Simulation summary

Q: What does r2SCAN+rVV10 give for monoclinic NiSb5V3 (C2/m)?
A: The maximum on-site magnetic moment is 1.87 Bohr magnetons, the μ0M is 0.00 T and the absolute DOS spin polarization at EF is 0.00 %.